According to r2SCAN, Nb2Br7Cl (space group Cm) (remark: doubtful) has a hole mass (harmonic mean over directions) of 4.516 m_e.